Computed values

With ωB97M-V/SMD//B3LYP-D4 with no outer waters, we obtain for [Co(C5H7O2)(H2O)4]²⁺(aq) (octahedral, quintet, ligand bound by 2 carbonyl O; ligand, in any protonation state: acetylacetonate) (remark: a ligand is largely a radical, so the oxidation state is only formal) a Wiberg bond order from Co to the ligand's carbonyl O of 0.17, a minimum Co–water Wiberg bond order of 0.16 and a highest WBI among the Co–H2O bonds of 0.17.